First-principles data

Q: What does DFT-PBE give for orthorhombic HfPtSi<sub>4</sub> (Amm2) (at 4 GPa)?
A: The volume per atom is 15.0 A^3/atom.

Q: What does LAK give for trigonal Hg<sub>2</sub>SSe (P3m1)?
A: The volume per atom is 29.6 A^3/atom.